Simulation summary

| Compound | Theory | Surface free energy γ_s [J/m²] | Δμ at which the surface clears [eV] | Average surface stress [N/m] | Distance to the nearest phase boundary [eV] | ΔE_seg [eV] |
|---|---|---|---|---|---|---|
| P impurity in strained Si(001) under Sb (ε = +3.5%, Δμ_Sb = −0.44 eV) | LDA | 0.865 | -0.960 | 0.400 | 0.47 | -0.413 |